Simulation summary

CCSD(T)//ωB97X-D3(BJ) gives the dissociative attachment process e + IrH(CO)₃ → H + Ir(CO)₃⁻ in the gas phase (remark: not checked against measurements) a thermochemical reaction threshold ΔE(0 K) of 0.79 eV.

B2GP-PLYP-D3(BJ)//ωB97X-D3(BJ) predicts that the gas-phase dissociative ionization e⁻ + In(OiPr) → In⁺ + OiPr + 2 e⁻ (remark: not checked against measurements) has a thermochemical reaction threshold ΔE(0 K) of 9.33 eV.

B2GP-PLYP-D3(BJ)//ωB97X-D3(BJ) predicts that the gas-phase dissociative ionization e⁻ + Ru(CO)4(NMe3) → Ru(CO)4⁺ + NMe3 + 2 e⁻ (remark: not checked against measurements) has a thermochemical reaction threshold ΔE(0 K) of 8.97 eV.

r²SCAN-D4//ωB97X-D3(BJ) gives the electron-impact fragmentation of AlFCl gas into the cation AlF⁺ and the atomic anion Cl⁻ (remark: not checked against measurements) a thermochemical reaction threshold ΔE(0 K) of 9.06 eV.